Computed values

N12 gives Cu2GeSSe2 [Cmc21] an onset energy of strong light absorption (abs. coeff. 10/μm) of 1.065 eV, an optical reflectivity at a wavelength of 589 nm of 33.18 %, a n(589 nm) of 3.143, an imaginary part of the refractive index at 589 nm of 1.285, a n(193 nm) of 2.244 and an imaginary part of the refractive index at 193 nm of 1.653.

RS-DDH gives Ba₂ZnHgO₄ [P2₁/m, #11] (superlattice, 2/2 stacking) an onset energy of strong light absorption (abs. coeff. 10/μm) of 5.571 eV, an optical reflectivity at a wavelength of 589 nm of 7.707 %, a n(589 nm) of 1.769, an imaginary part of the refractive index at 589 nm of 0.000, a n(193 nm) of 2.110 and an imaginary part of the refractive index at 193 nm of 0.336.